Simulation summary

crystal; space group; functional; result
AgAsCaO₄; I4̄; HSE06 hybrid DFT; "theoretical direct gap Eg^dir 3.82 eV; theoretical Eg (with SOC) 3.46 eV"
Na₂P₃; Fmmm; r2SCAN with spin–orbit coupling; "spin-orbit-induced spin splitting in the valence band 0.00 meV; coefficient α of the SOC-induced valence-band spin splitting 0.00 eV Å; conduction band spin-splitting energy 0.00 meV; spin-splitting coefficient α for conduction electrons 0.00 eV Å"
Co₂Gd₃Ge₃; Cmcm; r2SCAN meta-GGA; "mean Bader basin volume V_Bader of Gd 18.4 Å^3; mean Bader basin volume V_Bader of Co 16.4 Å^3; mean Bader basin volume V_Bader of Ge 23.1 Å^3"
Ba₂IrPd₃Sn₄; P4̄m2; r2SCAN meta-GGA; "ε2 at 3 eV excluding the intraband (Drude) term 5.8; ε2 at 5 eV excluding the intraband (Drude) term 6.9"
Sr2MnCl6; P21/c; r2SCAN+U+rVV10 shifted to the HSE06 gap; "absorption threshold for vertical transitions at α = 1 μm⁻¹ 5.59 eV; theoretical onset–gap separation (E_onset − E_gap) 0.38 eV; absorption threshold for vertical transitions at α = 10 μm⁻¹ 6.74 eV; absorption coefficient at 589 nm from direct transitions 0.00 per μm; ideal solar cell efficiency for a 0.5 μm thick absorber with direct absorption only 0.0 %"
B₂NbO₆Yb; R3̄; r2SCAN meta-GGA; "minimum B–O interatomic distance 1.38 Å; minimum Nb–O interatomic distance 2.10 Å; minimum Yb–O interatomic distance 2.33 Å"
AgAu₄Cu₃; Pmma; r2SCAN meta-GGA; "Cu 3d partial density of states at the Fermi level per eV per Cu atom 0.097; Ag 4d partial density of states at the Fermi level per eV per Ag atom 0.051; Au 5d partial density of states at the Fermi level per eV per Au atom 0.074"
LaPt6Ge3Si; P-6m2; r2SCAN meta-GGA; "Drude plasma frequency 2.74 eV; √⟨v_F²⟩ 4.54 ×10⁵ m/s; interconnect figure of merit ρλ 34.2 ×10⁻¹⁶ Ω m²; minimum unscreened plasma frequency 2.43 eV; maximum plasma energy ħω_p 3.28 eV; resistivity scaling figure of merit ρλ for the best axis 21.0 ×10⁻¹⁶ Ω m²"